* gas-phase fragmentation of the Si(CF3)Cl⁻ anion to SiCl⁻ and neutral CF3: ωB97M-V//ωB97X-D3(BJ) (remark: not checked against measurements) energy change on dissociation at 0 K 3.59 eV
* gas-phase dissociation InMe(NHMe)⁻ → In(NHMe) + CH3⁻: ωB97M-V//ωB97X-D3(BJ) (remark: not checked against measurements) energy change on dissociation at 0 K 2.33 eV
* gas-phase F-loss channel [TiF2(OH)2]⁺ → [TiF(OH)2]⁺ + F: ωB97M-V//ωB97X-D3(BJ) (remark: not checked against measurements) energy change on dissociation at 0 K 2.25 eV
* bond cleavage in gaseous IrCl3⁻ yielding IrCl2⁻ and a neutral Cl atom: ωB97M-V//ωB97X-D3(BJ) (remark: not checked against measurements; a ground state's spin is unsure) energy change on dissociation at 0 K 2.85 eV
* unimolecular decomposition of the isolated, weakly bound CH2FI⁻ complex to CH2F⁻ and atomic I: ωB97M-V//ωB97X-D3(BJ) (remark: not checked against measurements) energy change on dissociation at 0 K 2.97 eV
* bond cleavage in gaseous SOBr⁻ yielding SO⁻ and a neutral Br atom: ωB97M-V//ωB97X-D3(BJ) (remark: not checked against measurements; a ground state's spin is unsure) energy change on dissociation at 0 K 2.63 eV
* the gas-phase dissociation HfCl3(acac)⁻ → HfCl3⁻ + acac, acac: acetylacetonato: ωB97M-V//ωB97X-D3(BJ) (remark: not checked against measurements) energy change on dissociation at 0 K 5.91 eV
* gas-phase dissociation YCl3(OMe2)⁺ → YCl2(OMe2) + Cl⁺: ωB97M-V//ωB97X-D3(BJ) (remark: not checked against measurements) energy change on dissociation at 0 K 8.86 eV